Calculated properties

amorphous HfO₂ bearing 6.7 OH groups per square nanometer, surface Hf atom (bonded to 6 O, and to C of the adsorbate; 3.8 Å below the adsorbate-free surface's top heavy atom) beside intact adsorbed CF2, surface concentration Γ = 0.84 nm⁻²; r²SCAN on r²SCAN+rVV10 geometries (remark: one small patch, and a learned potential made the glass; partly dissociated, with a bond stretched by over 18%; at best metastable, as a reacted form is lower; a bond of the surface opens); Bader charge of Hf (ground state): 2.57 e; Bader charge of Hf (with the core hole, counting its charge): 2.68 e